| crystal | symmetry | method | remark | E_mix (ref. LaAlTe2 and GdAlTe2, both Pm) [meV atom⁻¹] |
|---|---|---|---|---|
| triclinic Al3Gd2LaTe6 | P1 | HSE | doubtful: it includes the strain energy of another functional's geometry | 2.972 |